Simulation summary

DFT (r2SCAN) run on LaAg2Sn (P63/mmc) finished: plasma energy = 3.70 eV, rms Fermi velocity ⟨v_F²⟩^(1/2) = 3.74 ×10⁵ m/s, ρλ = 16.0 ×10⁻¹⁶ Ω m², minimum plasma frequency = 3.21 eV, Drude plasma energy (maximum over directions) = 3.92 eV, ρ × λ (best axis) = 15.0 ×10⁻¹⁶ Ω m²
DFT (r2SCAN) run on FeRh2Ir (I-4m2) finished: plasma energy = 2.71 eV, rms Fermi velocity ⟨v_F²⟩^(1/2) = 2.33 ×10⁵ m/s, ρλ = 17.1 ×10⁻¹⁶ Ω m², minimum plasma frequency = 2.65 eV, Drude plasma energy (maximum over directions) = 2.74 eV, ρ × λ (best axis) = 17.1 ×10⁻¹⁶ Ω m²